First-principles data

At the DFT (r2SCAN) level, BeO [#216] shows a Hill shear modulus of 163.2 GPa, an E$_{VRH}$ of 392.8 GPa, an energy relative to the P42/mnm phase of -7.45 meV atom⁻¹, a ν$_{VRH}$ of 0.204 and a v$_{L}$ (polycrystal) of 12.04 km/s. Experimentally, BeO (P63mc) has a Young's modulus of 300 GPa (ceramic), a Poisson's ratio of 0.25 (ceramic) and a longitudinal speed of sound of 12.16 km/s (298 K). Experimentally, BeO (bromellite, P63mc) has a shear modulus of 161.8 GPa (ultrasonic).